According to r2SCAN meta-GGA, K on Al's site in YAl3N4 (Cm) (an ordered alloy, on the 2a site with 4 N neighbours at a mean 1.95 Å) (remark: this charge state isn't settled) has a distance from the K atom to its nearest neighbour, N (charge -2) of 2.47 Å and a displacement of the K atom from the lattice site (charge -2) of 0.09 Å.